Computed values

[B3LYP-D4/C-PCM] breaking of the Si-N bond by HF2⁻(aq) in SiN_x modeled as the cluster Si(NH2)2F-NHSiH3, no further explicit waters, etchant at 1 mol/L, associative path (remark: this method missed its lab check; probably overstates the barrier, as another protonated group would leave first; with so few waters the separated reactants lie too high, so the etchant seems too reactive; ωB97M-V's Si-N barriers are far below those from measured etch rates): Gibbs energy rise at 25 °C (between the two points that set ωB97M-V's barrier) = 61.8 kJ/mol